Compound & Method & Remark & Result \\
\hline
glassy SiAlON (25.3 at.% Si, 15.5 at.% Al, 29.6 at.% O and 29.6 at.% N) & r²SCAN+rVV10 & a learned potential made the glass & constant-volume specific heat (harmonic approximation, 100 K) 0.201 J g⁻¹ K⁻¹; constant-volume specific heat (harmonic approximation, 150 K) 0.361 J g⁻¹ K⁻¹; constant-volume specific heat (harmonic approximation, 200 K) 0.504 J g⁻¹ K⁻¹; constant-volume specific heat (harmonic approximation, 250 K) 0.627 J g⁻¹ K⁻¹; constant-volume specific heat (harmonic approximation, 300 K) 0.729 J g⁻¹ K⁻¹; constant-volume specific heat (harmonic approximation, 400 K) 0.880 J g⁻¹ K⁻¹ \\
glassy As-Se-In (35 at.% Se and 17 at.% In, balance As) & r²SCAN+rVV10 & a learned potential made the glass & constant-volume specific heat (harmonic approximation, 100 K) 0.212 J g⁻¹ K⁻¹; constant-volume specific heat (harmonic approximation, 150 K) 0.252 J g⁻¹ K⁻¹; constant-volume specific heat (harmonic approximation, 200 K) 0.271 J g⁻¹ K⁻¹; constant-volume specific heat (harmonic approximation, 250 K) 0.281 J g⁻¹ K⁻¹; constant-volume specific heat (harmonic approximation, 300 K) 0.286 J g⁻¹ K⁻¹; constant-volume specific heat (harmonic approximation, 400 K) 0.292 J g⁻¹ K⁻¹ \\
glassy titanium bismuth oxide (Ti0.73Bi0.27O1.865) & r²SCAN+rVV10 & a learned potential made the glass & constant-volume specific heat (harmonic approximation, 100 K) 0.183 J g⁻¹ K⁻¹; constant-volume specific heat (harmonic approximation, 150 K) 0.276 J g⁻¹ K⁻¹; constant-volume specific heat (harmonic approximation, 200 K) 0.350 J g⁻¹ K⁻¹; constant-volume specific heat (harmonic approximation, 250 K) 0.405 J g⁻¹ K⁻¹; constant-volume specific heat (harmonic approximation, 300 K) 0.444 J g⁻¹ K⁻¹; constant-volume specific heat (harmonic approximation, 400 K) 0.495 J g⁻¹ K⁻¹ \\
amorphous As28Ge21Te29Se22 & r²SCAN+rVV10 & a learned potential made the glass & constant-volume specific heat (harmonic approximation, 500 K) 0.271 J g⁻¹ K⁻¹; constant-volume specific heat (harmonic approximation, 600 K) 0.272 J g⁻¹ K⁻¹ \\